Calculated properties

- SnGeS2 (Cm): PBEsol lattice constant a 6.838 Å, lattice constant b 3.901 Å, lattice constant c 6.803 Å, density 4.949 g/cm³, mean distance to the nearest neighbour 2.635 Å, β of the conventional cell 109.1 °
- HfZnF6 (Fm-3m), Al at the Zn position (Al_Zn), 1 in 4: PBE lattice constant a 7.943 Å, mean distance from the doped site to its 6 nearest neighbours 1.860 Å, change in volume per atom -6.937 %
- In3Ga2PAs4 (Cm), Pb substituting for In (next to 1 As and 3 P), 1 in 9: PBEsol lattice constant a 7.260 Å, lattice constant b 4.190 Å, lattice constant c 17.18 Å, mean distance from the doped site to its 4 nearest neighbours 2.695 Å, change in volume per atom 1.489 %
- Al6YLa (P-6m2): r2SCAN lattice constant a 6.529 Å, lattice constant c 4.557 Å
- Pt2Ti2SiGe (P-4m2): LDA lattice constant a 4.126 Å, lattice constant c 11.68 Å
- TaAsO5 (P4/nmm): PBE lattice constant a 6.817 Å, lattice constant c 3.990 Å
- magnesium oxide (I4/mmm), under +0.8% of biaxial strain in the (001) plane: PBE lattice constant a 3.032 Å, lattice constant c 4.231 Å
- Zn3Hg3S5Se (P3m1), In at the Zn position (In_Zn) (site 3 of 3), 1 in 9: PBEsol lattice constant a 4.017 Å, lattice constant c 19.99 Å, mean distance from the doped site to its 4 nearest neighbours 2.596 Å, change in volume per atom 2.388 %